diamond cubic Si (Fd-3m), Pd on Si's site, neutral / r²SCAN (remark: rough, as its electronic state depends on the k-points; rough, as an atom is too loosely held to be harmonic) / Pd–Si stretching force constant for the 2 nearest Si neighbors 7.7 eV/Å² / Pd–Si bond-stretching force constant k (3rd–4th closest Si atoms) 6.1 eV/Å²